Simulation summary

zinc interstitial close to the amorphous Al2O3/amorphous InGa3Zn2O8 interface, 0.7 Å into the amorphous InGa3Zn2O8 from interface 2, bonded to 4 O at charge +2 | HSE06 (remark: one site in one model) | integrated spin density in charge state +2: 0.00 μ_B | Zn–O bond length, the shortest bond of the Zn atom, in charge state +2: 1.981 Å | IAO partial charge on Zn (charge state +2): 1.53 e
monoclinic gallium oxide, complex formed by Mg incorporated on the Ga sublattice and interstitial Ga, in its lowest form at each charge | r²SCAN (remark: one charge would lose its carrier to a band; not checked against measurements) | E(2+/0) - E_VBM: 3.27 eV | pressure coefficient of the (+2/0) charge transition level with respect to the valence band edge: 40 meV/GPa | pressure derivative of the (+2/0) level depth below the conduction-band minimum: 5 meV/GPa
interstitial Ti in a-SiCN:H with 21 at.% H, charge +2, Fermi level at mid-gap, mean over cells' lowest sites | r2SCAN+rVV10 on r2SCAN geometries (remark: not checked against measurements; the glass is a bond-switching model; the guest binds to a flaw of the glass in some cells) | solution energy with respect to elemental bulk Ti: -1.06 eV | E_sol vs. isolated Ti atom: -5.94 eV
monoclinic zirconia (#14), Y incorporated on the Zr sublattice | r2SCAN with HSE06 band edges (remark: a further charge may be stable; this method missed its lab check) | most positive stable charge state: 1 e | lowest stable net charge: -1 e
hydroxylated monoclinic-HfO2(-111) carrying 2.3 terminal and 2.3 bridging OH/nm², recoil ejection of Hf from the surface, kick along the outward normal to the Hf atom, which has 6 Hf-O bonds to the surface and lies 2.28 Å below the highest atom, 1.31 nm² cell at 0 K, one trajectory after a recoil of 22.24 eV, the departing fragment being the kicked atoms with any ligands that hung on them, less any that have broken away | r2SCAN molecular dynamics (remark: may be off, as the trajectory didn't conserve energy well) | out-of-plane kinetic energy of the departing fragment at 11.8 fs: 19.94 eV | out-of-plane kinetic energy of the departing fragment at 22.3 fs: 16.39 eV | out-of-plane kinetic energy of the departing fragment at 34.3 fs: 12.65 eV | out-of-plane kinetic energy of the departing fragment at 49.3 fs: 9.21 eV | out-of-plane kinetic energy of the departing fragment at 65.8 fs: 7.75 eV | out-of-plane kinetic energy of the departing fragment at 85.3 fs: 4.81 eV
amorphous InGaZnO4 with 6.9 OH per nm², reaction OH* + NH3 → NH2* + H2O (surface group's replacement), 1.16 nm² cell | transition-state theory on rev-vdW-DF2//r2SCAN+rVV10 (remark: not checked against measurements; a higher saddle may lie on the way; one patch of a glass that a learned potential made; the barrier may be largely the molecule's release from another site; the products lie above the transition state) | log10(r/s⁻¹) per free site from the gas at 1 Torr and 200 °C: 2.1 | log10(r/s⁻¹) per free site from the gas at 1 Torr and 300 °C: 2.0 | log10(r/s⁻¹) per free site from the gas at 1 Torr and 400 °C: 1.9 | log10 of the rate constant (s⁻¹) for reaction from the adsorbed state at 100 °C: 1.8 | log10 of the rate constant (s⁻¹) for reaction from the adsorbed state at 200 °C: 3.9 | log10 of the rate constant (s⁻¹) for reaction from the adsorbed state at 300 °C: 5.4
zirconium disilicide (#63), Na incorporated on the Zr sublattice | r²SCAN (remark: not checked against measurements) | dissolution energy of Na with elemental bulk Na and Zr as reference states: 3.31 eV
Al/Ru-terminated RuAl(110) with adsorbed CH3N(CH)CH2 | rev-vdW-DF2 | d(C_ads–Ru_surf), shortest: 1.98 Å | length of the longest C-N bond within the adsorbed species: 1.47 Å
rhombohedral perovskite lanthanum aluminate, complex formed by N incorporated on the O sublattice and Si incorporated on the Al sublattice, charge +1, C1 symmetry, atom: the defect's N, with 1 Si, 1 Al and 3 La as neighbours | r²SCAN | maximum eigenvalue of the atom's 3×3 on-site Hessian block (all other atoms frozen): 21.9 eV/Å² | second-largest eigenvalue of the single-atom Hessian (all other atoms frozen): 11.6 eV/Å² | minimum principal value of the onsite force-constant tensor Φ_ii (all other atoms clamped): 7.99 eV/Å²
amorphous oxide with a metal composition of In:Ga:Zn = 10:1:1, O atom (neighbours Ga at 1.88 Å (which has 5 O), Zn at 1.93 Å (4 O), In at 2.13 Å (5 O); 1.88 Å from the defect) at an O vacancy (charge +2; the missing O was bonded to 2 In and 1 Zn; nearest metals Zn at 2.2 Å, In at 2.3 Å, In at 2.9 Å, Ga at 3.0 Å and In at 3.6 Å) | r2SCAN with a full core hole (remark: such values missed their lab check; a learned potential made the glass) | change in oxygen K-edge X-ray absorption onset energy from that of the same atom without the defect: 0.10 eV | defect-induced shift of the same atom's O K-edge absorption centroid: 0.28 eV
gaseous Ga2(tBu)4(CH5N2)2 in the saturated vapor over solid Ga2(tBu)4(CH5N2)2 (CH5N2 has SMILES C[N-]N), molecular crystal, space group P21/c, 2 formula units per primitive cell, hypothetical packing copied from the Al analogue, an ordered model of a disordered crystal | r2SCAN-D4//rev-vdW-DF2 (remark: the same calculation in rev-vdW-DF2 missed its lab check on differences between like compounds; melting and decomposition are ignored; this method overstates metal-organics' vapor pressures, on average over tenfold) | molar fraction at a saturation vapour pressure of 1 Torr: 1
molybdenum disulfide, primary Mo recoil, 2H polytype, bonded to 6 S, 150-atom cell at 0 K, at r2SCAN+rVV10's lattice, kicked along [-1 0.73 0.27 -0.02], 55° from pointing at a bonded neighbour, on a line that passes 0.8 Å from the Mo atom 3.1 Å ahead, one trajectory after a recoil of 42.8 eV | r2SCAN molecular dynamics | excess potential energy over the defect-free crystal at t = 6.13 fs: 3.53 eV | excess potential energy over the defect-free crystal at t = 10 fs: 7.46 eV | excess potential energy over the defect-free crystal at t = 14.1 fs: 10.75 eV | excess potential energy over the defect-free crystal at t = 20.09 fs: 16.54 eV | excess potential energy over the defect-free crystal at t = 29.91 fs: 19.86 eV | excess potential energy over the defect-free crystal at t = 46.35 fs: 22.01 eV
the gas-phase ligand exchange Ni(CH2CHCH2)Cp + SiF4 → NiCpF + SiF3CH2CHCH2 | r2SCAN-D4//ωB97X-D3(BJ) (remark: not checked against measurements; spin-contaminated) | H(TS) − ΣH(isolated starting reactants) at 298 K for step 2 of 2 on the singlet path: 124.8 kJ/mol
fluorinated monoclinic ZrO2(-111), with 18.0 F per nm², reaction ZrI4* → Zr vacancy + ZrI4(g) at a top Zr atom (originally bonded to 6 F; already out on the surface, 6.4 Å from its lattice site), in a rebuilt form of the surface, 1.33 nm² cell | r2SCAN+rVV10 (remark: not checked against measurements; a state may be metastable; includes a rearrangement of the surface; the surface has many rebuilt forms, and lower ones may exist; the surface is metastable, as it has a lower form) | E_des of the etch product: 2.08 eV
amorphous oxide with a metal composition of In:Ga:Zn = 5:1:6, O atom (bonded to 1 In, 1 Ga and 1 Zn; 3.73 Å from the defect) at an O vacancy (charge +2; the missing O was bonded to 2 In and 2 Zn; nearest metals Zn at 2.2 Å, In at 2.2 Å, Zn at 2.6 Å, In at 2.6 Å and Ga at 3.3 Å) | r²SCAN (remark: not checked against measurements; a learned potential made the glass; without the cell's charged background, about 0.2 eV higher per unit of positive charge; with the core hole its sign may differ) | ΔE_B(O 1s, initial state) with respect to the pristine-film O average: -0.08 eV | change in the atom's initial-state O 1s binding energy on introducing the defect: 0.05 eV
the aqueous cleavage of the Si-Si bond of SiH(SiH3)2-SiH3 (a cluster model of silicon) by HF2⁻, 4 further explicit waters, etchant at 1 mol/L, an alternative to the lowest path found, associative path | PBE0-D3(BJ)/SMD//B3LYP-D4 (remark: this method missed its lab check; rough, as a constrained structure stands in for a saddle) | overall free-energy barrier ΔG‡ (25 °C, largest climb from the reactants or any earlier minimum): 129.8 kJ/mol